formula; symmetry; case; theory; remark; result
D022 TaNi3; I4/mmm; +2.4% biaxial strain in the (100) plane; r2SCAN+SOC; -; "DOS near E_F (about ±0.2 eV) 0.382 states/eV per atom; Fermi-surface average of v_F 4.326 10⁵ m/s; total energy per atom referenced to zero strain 11.25 meV/atom; half-trace of the in-plane stress tensor (compression negative) 6.032 GPa"
AgAu5Sn2; I4/mmm; -; SOGGA; -; DOS near E_F (about ±0.2 eV) 0.348 states/eV per atom
antiperovskite Sc3InN; Pm-3m; -; BEEF-vdW; -; DOS near E_F (about ±0.2 eV) 0.511 states/eV per atom
MgZr3; Pm-3m; -; mBEEF; -; DOS near E_F (about ±0.2 eV) 1.070 states/eV per atom
Cu3SbS4; P-43m; -1.2% uniaxial strain along [111]; DFT (PBEsol); -; "DOS near E_F (about ±0.2 eV) 0.283 states/eV per atom; total energy per atom referenced to zero strain 0.705 meV/atom; uniaxial normal stress (compression negative) -1.010 GPa"
L21 TaRu2Al; -; -; revTPSS; -; DOS near E_F (about ±0.2 eV) 0.035 states/eV per atom
L11 PtCu; R-3m; P = 3 GPa; DFT (LDA); -; "DOS near E_F (about ±0.2 eV) 0.401 states/eV per atom; Fermi-surface average of v_F 7.744 10⁵ m/s"
Y2PtAu; P4/mmm; keeping the Ca2PtAu lattice; TM; doubtful; "DOS near E_F (about ±0.2 eV) 0.726 states/eV per atom; Fermi-surface average of v_F 5.269 10⁵ m/s"
IrAgCuGa; F-43m; keeping the IrPdCuGa lattice; DFT (LDA); -; "DOS near E_F (about ±0.2 eV) 0.346 states/eV per atom; Fermi-surface average of v_F 7.708 10⁵ m/s"
Mg2Pt3As; R-3m; -; hybrid DFT (HSE06); -; DOS near E_F (about ±0.2 eV) 0.293 states/eV per atom
MgY3N; Pm-3m; -; hybrid DFT (HSE06); -; "DOS near E_F (about ±0.2 eV) 0.908 states/eV per atom; Hill shear modulus 48.52 GPa; polycrystalline Young's modulus (Hill) 120.2 GPa; elastic constant C11 120.9 GPa; elastic constant C12 54.24 GPa; elastic constant C44 62.40 GPa"
FeRh2In; Fm-3m; -; MS-PBEl; -; "DOS near E_F (about ±0.2 eV) 0.968 states/eV per atom; Fermi-surface average of v_F 1.758 10⁵ m/s; spin polarization around the Fermi energy -76.30 %; largest atomic spin magnetic moment 3.363 Bohr magnetons"
Sc3NiCu2; Cmmm; -3% isotropic strain within the (001) plane; r2SCAN+rVV10; -; "DOS near E_F (about ±0.2 eV) 0.639 states/eV per atom; half-trace of the in-plane stress tensor (compression negative) -4.808 GPa"
InSnSe3; P-31m; -; PBEsol+D3(BJ); -; DOS near E_F (about ±0.2 eV) 0.057 states/eV per atom
Ag2LaCu; F-43m; -; vdW-DF2; -; "DOS near E_F (about ±0.2 eV) 0.605 states/eV per atom; Fermi-surface average of v_F 4.460 10⁵ m/s"
Y3Ru2Pt; P4/mmm; keeping the Y3Ru2Ni lattice; DFT (r2SCAN); -; "DOS near E_F (about ±0.2 eV) 0.359 states/eV per atom; free-carrier plasma energy averaged over all directions 4.771 eV; intraband plasma frequency ω_p (E ∥ c) 5.464 eV; product of resistivity and electron mean free path, averaged over directions 15.66 10⁻¹⁶ Ω m²; ρ_0λ within the basal plane 17.56 10⁻¹⁶ Ω m²; ρ_0λ along c 12.88 10⁻¹⁶ Ω m²"